{"compound": "fluorinated α-Al2O3 (0001) surface with an F coverage of 10.2 nm⁻²", "system": "reaction Al* + 3 F* + H(Me2amd)(g) → Al vacancy + AlF2(Me2amd)(g) + HF(g) (Me2amd = N,N'-dimethylacetamidinate) at a top Al atom (originally bonded to 3 F and 3 O), restructured surface, 1.37 nm² supercell", "method": "RPBE//r2SCAN+rVV10", "remark": "r2SCAN+rVV10 missed its lab check on which materials etch; the starting site has a lower form; the surface has many rebuilt forms, and lower ones may exist", "overall ΔE per removed atom [eV]": 2.59}
{"compound": "AlF3 (amorphous)", "system": "reaction Al* + 3 F* + 3 Hhfac(g) → Al vacancy + Al(hfac)3(g) + 3 HF(g) at a top Al atom (originally bonded to 5 F), 1.39 nm² slab cell", "method": "ωB97M-V//r2SCAN+rVV10", "remark": "r2SCAN+rVV10 missed its lab check on which materials etch; one site of one small amorphous model", "overall ΔE per removed atom [eV]": 2.61}
{"compound": "m-HfO2(-111) chlorinated to 9.2 Cl per nm²", "system": "reaction Hf* + 4 Cl* + 3 HCOOH(g) → Hf vacancy + HfCl(HCOO)3(g) + 3 HCl(g) at a top Hf atom (originally bonded to 4 O and 3 Cl), 1.31 nm² slab cell", "method": "RPBE//r2SCAN+rVV10", "remark": "r2SCAN+rVV10 missed its lab check on which materials etch; includes the strain of a crowded layer; may include a rearrangement of the surface", "overall ΔE per removed atom [eV]": -1.85}